At the r²SCAN level, Au3AlO6 in C2/m (+1% uniaxial strain along [010]) shows an E_strain of 0.849 meV atom⁻¹ and an applied uniaxial stress (σ > 0 for tension) of 2.314 GPa.

According to PET-OMAD-S (machine-learned potential), BrI in Cmcm (started as Cmc21) (remark: doubtful: it includes the strain energy of another functional's geometry) has a ΔHf of -0.24 eV per atom. Experiment gives BrI (Cmc21) a formation enthalpy of -2.5 kcal/mol (298 K).